1. K3UCl6 (P21/c): r2SCAN+U net magnetic moment μ 0.30 μ_B/atom